DFT results

Formula  Case  Functional  Remark  Areal density of contacts from the film's N to the electrode's Pt [per nm²]  Shortest length of contacts from the film's N to the electrode's Pt [Å]  Mean length of contacts from the film's N to the electrode's Pt [Å]  Areal density of contacts from the film's Sc to the electrode's Pt [per nm²]  Shortest length of contacts from the film's Sc to the electrode's Pt [Å]  Mean length of contacts from the film's Sc to the electrode's Pt [Å]
short-circuited Pt(111)/wurtzite Al$_{0.67}$Sc$_{0.33}$N(0001)/Pt(111) capacitor  8 cation planes thick, ordered alloy with zigzag chains of the rarer cation, fcc Pt strained to fit the film, single domain, with 1/3 F added for each outermost cation at its top interface, polarized away from the top interface, at the interface that the polarization points away from  r2SCAN+rVV10  not checked against measurements; an interface reacted  14.5  1.94  2.03  10.9  3.05  3.32
shorted capacitor of wurtzite Al0.67Sc0.33N (0001) on Pt(111) and under Ti(0001)  8 cation planes thick, ordered alloy with zigzag chains of the rarer cation, fcc Pt and hcp Ti strained to fit the film, single domain, polarized toward the top interface, at the interface that the polarization points away from  r2SCAN+rVV10  not checked against measurements; an electrode reconstructed; an interface reacted  10.9  2.10  2.13  14.5  2.65  3.30